When the reaction Zn(C2H5)2* → Zn(C2H5)* + C2H5* on Ir(111) precovered with 2.5 Me-amd per nm² (1.61 nm² cell, Me-amd: N,N'-dimethylacetamidinate) is calculated with RPBE//rev-vdW-DF2 (remark: an adsorbed state may be short-lived; the saddle is mainly another motion than the bond's breaking; the reactant is unbound in this method, so this means little), the forward barrier E$_{a}$,fwd, referenced to the adsorbed reactant is 0.01 eV.
When Si$_{2}$Cl$_{6}$* → SiCl$_{2}$SiCl$_{3}$* + Cl* on Si-terminated tetragonal MoSi$_{2}$(112) with 16.9 preadsorbed Si atoms/nm² (A = 1.24 nm²) is calculated with r²SCAN+rVV10//rev-vdW-DF2 (remark: the same calculation in rev-vdW-DF2 missed its lab check on clean surfaces' barriers; the surface itself rearranges; the layer rearranges into a lower form than its reference; the layer has a lower arrangement that the search missed; counts from the reactant's rearranged layer; DFT didn't follow the whole path), the forward barrier E$_{a}$,fwd, referenced to the adsorbed reactant is 0.25 eV.
We ran optB88-vdW//rev-vdW-DF2 on the reaction SiH$_{2}$I$_{2}$* → SiH$_{2}$I* + I* on Si-terminated CoSi$_{2}$(111) precovered with 3.6 CO per nm² (A = 1.12 nm²) (remark: the same calculation in rev-vdW-DF2 missed its lab check on clean surfaces' barriers) and found that its forward barrier E$_{a}$,fwd, referenced to the adsorbed reactant is 0.49 eV, its reverse barrier referenced to the products adsorbed separately is 1.00 eV and its ΔE$_{TS}$ relative to the clean surface (gas-phase reference for both) is -0.08 eV.
When the reaction cyclo[C(CHC)CCCHCH]* → cyclo[CCCCHCH]* + CHC* on Ru(10-15) precovered with 8.9 O per nm² (A = 1.35 nm²) is calculated with r²SCAN+rVV10//rev-vdW-DF2 (remark: the same calculation in rev-vdW-DF2 missed its lab check on clean surfaces' barriers; the layer rearranges into a higher form than its reference, and a lower one may exist; the search may have missed a lower arrangement of the layer), the forward barrier E$_{a}$,fwd, referenced to the adsorbed reactant is 1.57 eV, the reverse barrier referenced to the products adsorbed separately is 0.56 eV and the ΔE$_{TS}$ relative to the clean surface (gas-phase reference for both) is 2.35 eV.
We ran RPBE//rev-vdW-DF2 on CH$_{3}$NH* → CH$_{2}$NH* + H* on the Al-terminated Ni$_{2}$Al$_{3}$(10-11) surface (remark: the barrier may be too low, as DFT didn't follow the whole path) and found that its forward barrier E$_{a}$,fwd, referenced to the adsorbed reactant is 1.39 eV.
We ran RPBE//rev-vdW-DF2 on the splitting of surface-bound HI into adsorbed hydrogen and iodine atoms on Si/Ti-terminated Ti$_{5}$Si$_{3}$(0001) (remark: the program warned about an electronic state; the saddle is mainly another motion than the bond's breaking) and found that its forward barrier E$_{a}$,fwd, referenced to the adsorbed reactant is 0.05 eV and its apparent activation barrier, referenced to the gas-phase reactant is -0.19 eV.
When the reaction CH3* → CH2* + H* on Si-terminated NiSi2(111) precovered with 3.5 CH3 per nm² (A = 1.15 nm²) is calculated with rev-vdW-DF2 (remark: this method missed its lab check on clean surfaces' barriers), the forward barrier E$_{a}$,fwd, referenced to the adsorbed reactant is 1.65 eV, the reverse barrier referenced to the products adsorbed separately is 0.78 eV and the ΔE$_{TS}$ relative to the clean surface (gas-phase reference for both) is -0.04 eV.
We ran r²SCAN+rVV10//rev-vdW-DF2 on HCHO* → CH$_{2}$* + O* on Cp-precovered Rh(111) (1.9 Cp/nm²) (A = 1.57 nm²) (remark: the same calculation in rev-vdW-DF2 missed its lab check on clean surfaces' barriers; the slab's lower magnetic state isn't used) and found that its forward barrier E$_{a}$,fwd, referenced to the adsorbed reactant is 1.14 eV and its reverse barrier referenced to the products adsorbed separately is 1.49 eV.